| Crystal | Space group | System | experiment | Functional | Remark | Result |
|---|---|---|---|---|---|---|
| Ta₂NbAu₆Ga₃ | Cmmm, No. 65 | - | - | r2SCAN meta-GGA | - | V/N 17.1 Å^3/atom |
| BaInGeH | P3m1, No. 156 | keeping the SrInGeH lattice | - | DFT (PBEsol) | doubtful: two programs disagree under PBEsol; without LO-TO splitting | highest optical phonon frequency at Γ 992 cm^-1 |
| Mg₅S₄Te | R3m, No. 160 | - | - | DFT (PBEsol) | - | elastic stiffness coefficient c13 35.41 GPa; elastic stiffness coefficient c33 82.69 GPa; elastic stiffness coefficient c44 12.53 GPa; Voigt-Reuss-Hill Poisson ratio ν_VRH 0.361; polycrystalline longitudinal sound velocity 5.320 km/s; vt (polycrystal) 2.483 km/s |
| Nb3W | Pm-3n | +3.38% shear strain between [001] and [110] | - | vdW-DF3-opt2 | - | density of states N(E) averaged over approximately EF ± 0.2 eV 1.209 states/eV per atom; elastic strain energy 0.155 meV per atom; shear stress component 0.236 GPa |
| AlNbO4 | F-43m | at 4 GPa | - | r2SCAN meta-GGA | - | V/N 22.7 Å^3/atom |
| Mg2LaYZn4In2 | C222 | - | - | HSE06 hybrid DFT | - | theoretical E_gap 0.00 eV |
| AuAlS2 | C2/c | +1.5% biaxial strain in the (001) plane | - | DFT (PBEsol) | - | theoretical minimum direct energy gap 1.077 eV |
| Li₂SiS₃ | Imm2, No. 44 | - | - | DFT-LDA | - | E_f -1.18 eV per atom |
| Rh₄Pt | I4/m, No. 87 | - | - | DFT (PBEsol) | - | density of states N(E) averaged over approximately EF ± 0.2 eV 1.410 states/eV per atom; G_VRH 160.8 GPa; aggregate Young's modulus Y (VRH) 408.3 GPa; elastic stiffness coefficient c11 484.4 GPa; elastic stiffness coefficient c12 186.9 GPa; elastic stiffness coefficient c13 214.5 GPa |
| TiPtGe | P6̄2m, No. 189 | - | - | DFT (PBEsol) | - | softest optical mode frequency at q = 0 (negative if unstable) 45.34 cm^-1 |
| HfSe₃ | P2₁/m, No. 11 | (001)-plane biaxial strain: -1.5% | unstrained HfSe3 (ZrSe3 type, P21/m): optical gap 1.02 eV (diffuse reflectance spectroscopy) | DFT-LDA | - | theoretical E_gap 0.00 eV |
| AsTe₂ | C2/m, No. 12 | - | - | PET-OMat-S (machine-learned potential) | without LO-TO splitting | highest optical phonon frequency at Γ 207 cm^-1 |